Computed values

When Re at the Σ7 (321)[-111] symmetric tilt grain boundary in bcc Mo (substituting for Mo 0.8 Å from the boundary plane, one solute atom per 0.93 nm²) is calculated with r2SCAN (remark: this method missed its lab check), the segregation energy from a substitutional site in bulk Mo (negative if bound) is -0.16 eV.